Simulation summary

crystal & symmetry & case & functional & remark & result \\
\hline
amorphous SiO2 with 4.1 OH per nm² & - & reaction O-H* + Hf(MeCp)2Me(OMe) → O-Hf(MeCp)2(OMe)* + CH4 (Hf(MeCp)2Me(OMe) = methoxo(methyl)bis(methylcyclopentadienyl)hafnium) at a full inhibitor layer of trimethoxy(propyl)silane (bound by Si(nPr)(OMe)3 + H* → SiC5H13O2* + CH4O; 2.8 per nm²), 1.45 nm² cell & rev-vdW-DF2//r2SCAN+rVV10 & not checked against measurements; a structure isn't fully relaxed; from a constrained structure, not a true saddle; one patch of a glass that a learned potential made; the slab has a lower form & transition-state energy (relative to the separated reactants) 3.82 eV; activation barrier (from the adsorbed state) 4.48 eV; shift of the transition-state energy by the inhibitor (inhibited less uninhibited surface, each at its best site) 4.54 eV \\
CF$_{4}$ on CH$_{3}$-terminated Si(111), all top-layer Si dangling bonds capped by CH$_{3}$ & - & adsorbed without dissociation, 0.87/nm² & r2SCAN+rVV10 & - & shortest nonbonded distance from adsorbate F to surface H 2.74 Å; largest change in C-F bond length on adsorption -0.001 Å \\
F_i in low-density a-InGaZnO$_{4}$ (ρ = 4.75 g/cm³) & - & site where it relaxes to a fluoride ion in the -1 charge state, F coordinated to Ga (2.06 Å) and In (2.18 Å), Fermi level at the CBM, relative to ½F$_{2}$ & HISS & a learned potential made the glass; not checked against measurements; one site in one model & formation energy (charge -1) -3.85 eV \\
monoclinic HfO$_{2}$ & P2$_{1}$/c, monoclinic & V$_{O}$, charge +1, spin 1/2, on the O site with 3 Hf at a mean 2.08 Å, about C1 symmetry, nucleus: Hf with 7 O at 2.04 to 2.25 Å, 3.39 Å from the atom with the most spin & PBEsol on HSE06 geometries & hardly checked against measurements for such a metal; the orbital term is left out, and may be large; the isotropic part lacks core polarization & isotropic ¹⁷⁷Hf hyperfine coupling a 16.3 MHz; axial ¹⁷⁷Hf hyperfine coupling b (A∥ = a + 2b) 0.41 MHz \\